With r²SCAN, we obtain for sodium hexafluorohafnate (P2₁/c) (remark: without LO-TO splitting) a highest phonon wavenumber at q = 0 (without LO–TO splitting) of 578 cm^-1.